First-principles data

* tetragonal HgMn(SeCN)4 in I-4, No. 82: r2SCAN meta-GGA bulk elastic modulus 9 GPa
* trigonal NiPd2Te6 in P-31m, No. 162: r2SCAN+rVV10 bulk elastic modulus 60 GPa
* trigonal AgSnNb2S4 in P-3m1, No. 164: r2SCAN meta-GGA bulk elastic modulus 84 GPa
* tetragonal Ca2MgIr4Sn3 in P-4m2, No. 115: r2SCAN meta-GGA bulk elastic modulus 115 GPa
* tetragonal Ba2Zn3Al5 in P-4m2, No. 115: r2SCAN meta-GGA bulk elastic modulus 53 GPa
* trigonal KMgRhCl6 in P312, No. 149: r2SCAN+rVV10 bulk elastic modulus 24 GPa
* rhombohedral SrY3Al8 in R3m, No. 160: r2SCAN meta-GGA bulk elastic modulus 75 GPa
* tetragonal Cu9ZnGa2 in P4/mmm, No. 123: r2SCAN meta-GGA bulk elastic modulus 149 GPa
* monoclinic Nb4W3Mo4 in C2/m, No. 12: r2SCAN meta-GGA bulk elastic modulus 249 GPa
* tetragonal Nb7W in I4/mmm, No. 139: r2SCAN meta-GGA bulk elastic modulus 188 GPa
* tetragonal FrAcF4 in P4/mmm, No. 123: r2SCAN meta-GGA bulk elastic modulus 50 GPa
* orthorhombic VNi2B4 in Immm, No. 71: r2SCAN meta-GGA bulk elastic modulus 282 GPa
* Ag5Au2Ga2 in C2/m: r2SCAN meta-GGA bulk elastic modulus 99 GPa
* rhombohedral La2Pt6SnB in R-3m, No. 166: r2SCAN meta-GGA bulk elastic modulus 137 GPa
* tetragonal Mg2ZnWN4 in I-42m, No. 121: r2SCAN meta-GGA bulk elastic modulus 141 GPa
* C10H8Cl2Cu2N2 in P21/c: r2SCAN+rVV10 bulk elastic modulus 19 GPa
* monoclinic Tb5Br8 in C2/m, No. 12: r2SCAN+rVV10 bulk elastic modulus 26 GPa
* orthorhombic CsCu5Se3 in Pmma, No. 51: r2SCAN meta-GGA bulk elastic modulus 34 GPa
* monoclinic WRuB in C2/m, No. 12: r2SCAN meta-GGA bulk elastic modulus 337 GPa
* tetragonal SrSnTe2 in P4/mmm, No. 123: r2SCAN+rVV10 bulk elastic modulus 41 GPa
* monoclinic MgAg4Zn2Ga2 in C2/m, No. 12: r2SCAN meta-GGA bulk elastic modulus 84 GPa
* orthorhombic DyNiAl4 in Cmcm, No. 63: r2SCAN meta-GGA bulk elastic modulus 101 GPa
* orthorhombic RbAl3P6O20 in C222_1, No. 20: r2SCAN meta-GGA bulk elastic modulus 62 GPa
* orthorhombic MgCoSi in Pnma, No. 62: r2SCAN meta-GGA bulk elastic modulus 128 GPa